- NiCoRuSi2 in Pmma: r²SCAN (remark: doubtful: the cell and its end members may not have kept one structure) mixing energy relative to NiCo2Si2 and NiRu2Si2 in the Pmma structure -33.94 meV/atom